Computed values

Calculations on CuAl2 (copper dialuminide) (I4/mcm, #140) (C16 structure, in shear on (011) along [11-1], other stresses relaxed) with RPBE (remark: not checked against measurements) yield an engineering shear strain γ at the ideal shear strength of 22.9 %.
With r²SCAN, we obtain for RuSi (ruthenium monosilicide) (Pm-3m, #221) (in shear on (123) along [-1-11], other stresses relaxed) (remark: not checked against measurements; in r2SCAN an instability sets in before the peak) an engineering shear strain γ at the ideal shear strength of 21 %.